Calculated properties

Calculations on Li<sub>3</sub>RuO<sub>4</sub> [P2/c, No. 13] with hybrid DFT (HSE06) yield a theoretical largest spacing between adjacent energy levels near the Fermi level of 2.755 eV, a theoretical energy separation between the highest filled and lowest empty states of 2.755 eV and a maximum local spin moment of 1.707 Bohr magnetons.
Calculations on Ti<sub>6</sub>Al<sub>2</sub>C(1 1 1) surface [Fm-3m, No. 225] (4.7 Å thin film) with SevenNet-0 (machine-learned potential) yield a surface energy per unit area of 1.6 J/m².
Calculations on the (100) surface of MnFe2Pt8 [C2/m] (13.3 Å film) with MACE-MPA-0 (machine-learned potential) yield a surface energy per unit area of 2.1 J/m².
With DFT-PBEsol, we obtain for Co substituting for Cr (next to 8 Cr) in V3Cr5 [Im-3m] (1 in 20) an electronic density of states near the Fermi level (within about 0.4 eV) of 0.768 states/eV per atom.
Calculations on ScCuSnS<sub>3</sub> [Cmc2<sub>1</sub>, No. 36] with r2SCAN+SOC yield an electron effective mass m* of 0.75 m0.
With DFT-PBEsol, we obtain for YCo2P2 [P4/nmm] a second-order elastic constant C<sub>13</sub> of 139.9 GPa, a second-order elastic constant C<sub>33</sub> of 298.9 GPa, a second-order elastic constant C<sub>44</sub> of 110.7 GPa, a maximum local spin moment of 0.335 Bohr magnetons, a Poisson's ratio (Hill) of 0.292 and an isotropic aggregate V<sub>P</sub> of 6.625 km s⁻¹.
With DFT-PBEsol, we obtain for antimony at the cadmium position (Sb<sub>Cd</sub>) (site 1 of 2) in Cd<sub>2</sub>Zn<sub>5</sub>S<sub>7</sub> [Cm, No. 8] (1/4 substitution) a M<sub>tot</sub> per cell of 1 Bohr magnetons and a maximum local spin moment of 0.294 Bohr magnetons.
Calculations on LuWO<sub>4</sub> [P2/c, No. 13] with DFT-PBEsol yield a theoretical E<sub>g</sub> of 0.0 eV.
With PBEsol+SOC, we obtain for boron at the germanium position (B<sub>Ge</sub>) in wurtzite-derived magnesium germanium nitride (1/8 substitution) a M<sub>tot</sub> per cell of 1 Bohr magnetons, a maximum local spin moment of 0.278 Bohr magnetons and a highest atom-resolved orbital moment m<sub>L</sub> in absolute value of 0.001 Bohr magnetons.
Calculations on Al substituting for Ga in GaB4As5 [Cm] (1 in 5) with DFT (r2SCAN) yield a theoretical largest spacing between adjacent energy levels near the Fermi level of 0.694 eV and a theoretical energy separation between the highest filled and lowest empty states of 0.694 eV.
With DFT-PBEsol, we obtain for Au<sub>6</sub>Ag<sub>2</sub>In [C2/m, No. 12] (remark: without LO-TO splitting) a top zone-centre optical mode of 148 cm^-1.
With DFT (r2SCAN), we obtain for Mo substituting for Al in CuAlTe2 [I-42d] (1 in 8) (remark: doubtful) a substitution energy E<sub>sub</sub> of 3.0 eV.
Calculations on a neutral yttrium vacancy (V<sub>Y</sub>) in Y<sub>2</sub>LuAlO<sub>6</sub> [R-3, No. 148] (30-site supercell) with ωB97X (remark: doubtful: the moment doesn't fit the electron count, so bands are partly filled on this k-mesh) yield a theoretical largest spacing between adjacent energy levels near the Fermi level of 3.973 eV, a theoretical energy separation between the highest filled and lowest empty states of 0.000 eV, a M<sub>tot</sub> per cell of 2.5 Bohr magnetons and a maximum local spin moment of 0.645 Bohr magnetons.
Calculations on Co2TiSnO6 [R3] with revTPSS yield a theoretical E<sub>g</sub> of 0.9 eV.
With hybrid DFT (HSE06), we obtain for BaLaTe<sub>2</sub>(10-10) surface [R-3m, No. 166] (6.7 Å thin film) an electronic density of states near the Fermi level (within about 0.2 eV) of 0.551 states/eV per atom.
With DFT (LDA), we obtain for Bi substituting for Se in MgCd2SSe2 [Imm2] (1 in 10) a M<sub>tot</sub> per cell of 0.996 Bohr magnetons and a maximum local spin moment of 0.529 Bohr magnetons.
With MACE-MPA-0 (machine-learned potential), we obtain for Ca2CdAsBi [Cmc21] a cell volume per atom of 29 Å³/atom.
With r2SCAN+SOC, we obtain for TiCoGe<sub>2</sub> [P4/nmm, No. 129] an electronic density of states near the Fermi level (within about 0.4 eV) of 0.562 states/eV per atom.
With rVV10, we obtain for CoTeBr [C2/m, No. 12] a heat of formation of -0.4 eV per atom.
With r2SCAN+SOC, we obtain for Au<sub>4</sub>CuGa<sub>2</sub>(1 1 0) surface [Pbam, No. 55] (10.9 Å thin film) a work function Φ of 4.9 eV.
With DFT (r2SCAN), we obtain for KAuBr3 [C2/m] (remark: doubtful) a harmonic average of the effective mass of holes over crystal directions of 0.632 m0.
Calculations on La<sub>4</sub>CoBi<sub>2</sub>(1 0 0) surface [I4/mmm, No. 139] (9.9 Å thin film) with hybrid DFT (HSE06) yield a work function Φ of 2.8 eV.
With hybrid DFT (HSE06), we obtain for Mg<sub>2</sub>CdTe<sub>3</sub>(0 1 0) surface [Cc, No. 9] (13.7 Å thin film) a theoretical smallest valence-to-conduction band gap at the same k-point of 2.848 eV.
Calculations on Hg substituting for Cu in Sr3Cu2Zn2As4 [P-3m1] (1 in 6) with PET-OMat-S (machine-learned potential) yield a substitution energy E<sub>sub</sub> of 0.7 eV.